Calculated properties

AMSET without the carriers' screening of phonons (r2SCAN's bands fitted to HSE06's, with spin-orbit coupling) run on Cu2CdSiTeSe3 [Cm] finished: AMSET electron drift mobility at T = 600 K = 232 cm² V⁻¹ s⁻¹, peak n-type thermoelectric power factor S²σ at 600 K from AMSET = 7.0 μW/(cm K²), AMSET thermopower at n = 10¹⁹ cm⁻³ and T = 600 K = -163 uV/K, peak n-type ZT at 600 K with an assumed lattice thermal conductivity = 0.33, electron mobility μe at 600 K along the second-highest-mobility axis (AMSET) = 234 cm² V⁻¹ s⁻¹, inverse electron lifetime due to polar phonons in the impurity-free crystal at 600 K = 43.4 per ps